Simulation summary

At the r2SCAN+rVV10//rev-vdW-DF2 level, the reaction HI* → H* + I* on Mo(321) precovered with 6.3 I per nm² (1.11 nm² cell) (remark: the same calculation in rev-vdW-DF2 missed its lab check on clean surfaces' barriers) shows a transition-state energy relative to the separately adsorbed products of 2.13 eV.
At the RPBE//rev-vdW-DF2 level, the conversion of surface-bound CH₃OH to surface-bound CH₃O and one H adatom on Ru(0001) with acac preadsorbed at an areal density of 2.5 nm⁻² (1.59 nm² cell, acac: acetylacetonate) shows a transition-state energy relative to the separately adsorbed products of 1.96 eV.